First-principles data

When a surface Si atom (bonded to F and 3 Si; 1.6 Å below the surface's top heavy atom; one of 9 alike) of fluorine-passivated Si(111) surface with one F per outermost Si atom is calculated with PBEsol ΔSCF on r2SCAN+rVV10 geometries (remark: an idealized termination), the core-level Si 2p3/2 binding energy (from the vacuum level, calibrated to one measured line) is 106.90 eV and the core-level Si 2p3/2 binding-energy shift (relative to the substrate's own line) is 0.84 eV.
We ran r2SCAN ΔSCF on r2SCAN+rVV10 geometries on a surface Si atom (bonded to O and 3 C; 1.4 Å below the surface's top heavy atom; one of 3 alike) of amorphous SiO2 with 2.1 OSiMe3 and 2.1 OH per nm² (remark: its lab check passed, but had no case like this; one small patch, and a learned potential made the glass; the surface is metastable, as it has a lower form) and found that its core-level Si 2p3/2 binding energy (from the vacuum level, calibrated to one measured line) is 105.89 eV, its core-level Si 2p3/2 binding-energy shift (relative to the substrate's own line) is -2.49 eV, its initial-state part of the Si 2p3/2 shift (relative to the substrate's own line) is -2.21 eV and its final-state (screening) part of the Si 2p3/2 shift (relative to the substrate's own line) is -0.28 eV.